Within PBEsol, TaNb5AsP5 in Cm is found to have a shortest P–X distance (X in the first shell) of 2.512 Å and a longest P bond length in the first coordination shell of 2.547 Å.

monoclinic ordered NbAs0.5P1.5 in Cm, no. 8 was studied in PBE, where its shortest P–X distance (X in the first shell) equals 2.336 Å and its longest P bond length in the first coordination shell equals 2.950 Å.

Within PBEsol, WP2 in C2/m is found to have a shortest P–X distance (X in the first shell) of 2.188 Å and a longest P bond length in the first coordination shell of 2.773 Å.

Within PBE, monoclinic ordered InP0.5As0.5 in Cm, no. 8 is found to have a shortest P–X distance (X in the first shell) of 2.582 Å and a longest P bond length in the first coordination shell of 2.616 Å.

In6P5Sb in Cm was studied in PBEsol, where its shortest P–X distance (X in the first shell) equals 2.538 Å and its longest P bond length in the first coordination shell equals 2.596 Å.

monoclinic ordered GaP0.25As0.25Sb0.5 in Pm, no. 6 was studied in PBE, where its shortest P–X distance (X in the first shell) equals 2.395 Å and its longest P bond length in the first coordination shell equals 2.471 Å.

Within PBEsol, InAl2GaPAs3 in Pm is found to have a shortest P–X distance (X in the first shell) of 2.363 Å and a longest P bond length in the first coordination shell of 2.544 Å.